Compound & Case & Theory & Remark & Result \\
\hline
reaction RuH(PF3)2* → RuH(PF3)* + PF3* on Ru/Si-terminated CsCl-type RuSi(110) & - & harmonic transition-state theory on r²SCAN+rVV10//rev-vdW-DF2 & the same calculation in rev-vdW-DF2 missed its lab check on barriers & 200 °C forward rate constant, log10(k/s⁻¹) 0.6; 300 °C forward rate constant, log10(k/s⁻¹) 2.7; 400 °C forward rate constant, log10(k/s⁻¹) 4.2; log10 kb (s⁻¹ per site, unit coverages) at 300 °C 3.5 \\
Mo(110), with half a layer of O in threefold hollows (2×1) & C atom (in CH3; bonded to 3 H, and to 3 Mo of the surface) of reacted HfCp2Me2 (split into C11H13Hf (on O) and CH3 (on Mo)), coverage 0.89 per nm² & r²SCAN ΔSCF on r²SCAN+rVV10 geometries & its lab check passed, but had no case like this; other products may be lower & binding energy of the C 1s photoemission line (zero at the Fermi level, calibrated using one measured line) 283.88 eV \\
Ta(NMe2)5 adsorbed on bare bixbyite In2O3(111) & coverage 0.56 per nm², intact & r²SCAN+rVV10 & partly dissociated, with a bond stretched by over 18% & shortest bond from adsorbate N to surface In 2.22 Å; shortest bond from adsorbate Ta to surface O 2.02 Å; largest change in Ta-N bond length on adsorption 0.474 Å; largest change in C-N bond length on adsorption 0.025 Å \\
gaseous MeNHNH2 & name: methylhydrazine & binary-encounter-Bethe (BEB) theory on Hartree-Fock orbitals with an ωB97M-V threshold & not checked against measurements & electron energy E_max at peak ionization cross section 80 eV \\